First-principles data

- Y2SnC (space group R-3m): DFT-HSE06 E_form -0.7 eV atom⁻¹
- TaWGe2Si2 (space group Cmmm): DFT-PBEsol bulk elastic modulus 195 GPa
- Ba4PI4Br (space group C2/m), +1.6% biaxial strain in the (100) plane: DFT-r2SCAN (remark: without LO-TO splitting) maximum zone-center phonon frequency (no LO-TO splitting) 202 cm^-1
- Li2HfCl6 (lithium hexachlorohafnate) (space group R-3): DFT (LDA) lowest Γ-point phonon frequency excluding acoustic modes (imaginary reported as negative) 89.89 cm^-1, mean electronic dielectric constant ε∞ 3.523, n∞ (orientational average) 1.877, linear birefringence (e-ray index minus o-ray index) -0.075
- Ra2LuBiO6 (space group Fm-3m): DFT-r2SCAN calculated direct band gap 2.136 eV
- L12 MgAl3: DFT-PBEsol intrinsic resistivity at 300 K 4 μΩ·cm
- Ba2SrCdS4 (space group P2/m): DFT-r2SCAN mean bond length between the Cd site and its 6 nearest neighbours 2.910 Å
- Ir2CoAl3 (space group P4/mmm): DFT-HSE06 E_form -1.0 eV atom⁻¹